Calculated properties

Task: estimate the DFT (PBEsol) result for LaCo3B4O12 in R32 (+3% (0001) biaxial strain, out-of-plane dimension fixed).
Answer: average nearest-neighbor distance ⟨dNN⟩ 1.524 Å, distance from boron to the closest atom in its first coordination shell 1.377 Å and longest B bond length in the first coordination shell 1.428 Å

Q: What does r2SCAN meta-GGA give for K2MnS2 in Ibam (cell parameters taken from Rb2MnS2)?
A: The average nearest-neighbor distance ⟨dNN⟩ is 2.825 Å and the average nearest-neighbor distance at the 10-coordinate K site is 3.564 Å.

Task: estimate the DFT (PBEsol) result for a two-dimensional crystal of ZrSnSe4 (cell parameters taken from TiSnSe4).
Answer: average nearest-neighbor distance ⟨dNN⟩ 2.663 Å, z_max − z_min of the atomic positions 3.297 Å and average nearest-neighbor distance at the 6-coordinate Zr site 2.663 Å

Task: estimate the DFT (PBEsol) result for SnGe2 in C2/m (+3% (001) biaxial strain, out-of-plane dimension fixed).
Answer: average nearest-neighbor distance ⟨dNN⟩ 2.570 Å, distance from tin to the closest atom in its first coordination shell 2.677 Å and longest Sn bond length in the first coordination shell 2.883 Å

Q: What does DFT (PBEsol) give for BaSrTi2O6 in Pm (under uniaxial strain of +2.25% in the [010] direction, other dimensions fixed) (remark: doubtful: the cells may differ in a second way, such as a distortion that only some of them made, so their differences needn't come from the stated change)?
A: The average nearest-neighbor distance ⟨dNN⟩ is 2.083 Å, the distance from titanium to the closest atom in its first coordination shell is 1.867 Å and the longest Ti bond length in the first coordination shell is 2.115 Å.

Q: What does DFT (PBEsol) give for A15 Ta3Au in Pm-3n (+3% (110) biaxial strain, out-of-plane dimension fixed)?
A: The average nearest-neighbor distance ⟨dNN⟩ is 2.709 Å, the distance from gold to the closest atom in its first coordination shell is 2.927 Å and the longest Au bond length in the first coordination shell is 2.971 Å.

Q: What does r2SCAN meta-GGA give for Ru3IrO8 in C2/m (+1.5% (001) biaxial strain, out-of-plane dimension fixed)?
A: The average nearest-neighbor distance ⟨dNN⟩ is 1.962 Å, the distance from ruthenium to the closest atom in its first coordination shell is 1.956 Å and the longest Ru bond length in the first coordination shell is 2.017 Å.

Task: estimate the r2SCAN meta-GGA result for CaZn3O4 in Amm2 (+2% biaxial strain in the (010) plane, other dimensions held).
Answer: average nearest-neighbor distance ⟨dNN⟩ 2.012 Å, distance from oxygen to the closest atom in its first coordination shell 1.958 Å and longest O bond length in the first coordination shell 2.287 Å

Task: estimate the DFT (PBE) result for Sc2GeSiO7 in Cm (cell parameters taken from In2GeSiO7).
Answer: average nearest-neighbor distance ⟨dNN⟩ 1.784 Å and average nearest-neighbor distance at the 6-coordinate Sc site 2.185 Å

Task: estimate the DFT (PBE) result for IrPtGeSi in Pm (+3.6% (001) biaxial strain, out-of-plane dimension fixed).
Answer: average nearest-neighbor distance ⟨dNN⟩ 2.471 Å, distance from silicon to the closest atom in its first coordination shell 2.421 Å and longest Si bond length in the first coordination shell 3.031 Å

Task: estimate the DFT-LDA result for Ti3TaCo12 in R-3m (+2.4% (0001) biaxial strain, out-of-plane dimension fixed).
Answer: average nearest-neighbor distance ⟨dNN⟩ 2.488 Å, distance from titanium to the closest atom in its first coordination shell 2.477 Å and longest Ti bond length in the first coordination shell 2.538 Å

Task: estimate the DFT (PBE) result for ZrTi2N3 in Immm (under uniaxial strain of -3% in the [010] direction, other dimensions fixed).
Answer: average nearest-neighbor distance ⟨dNN⟩ 2.118 Å, distance from titanium to the closest atom in its first coordination shell 2.110 Å and longest Ti bond length in the first coordination shell 2.218 Å